Computed values

crystal  symmetry  theory  remark  E<sub>mix</sub> (ref. ZnGa<sub>2</sub>Po<sub>4</sub> and ZnGa<sub>2</sub>Te<sub>4</sub>, both Fmm2) [meV atom⁻¹]
ZnGa<sub>2</sub>PoTe<sub>3</sub>  Cm  SCAN0  doubtful: it includes the strain energy of another functional's geometry  0.743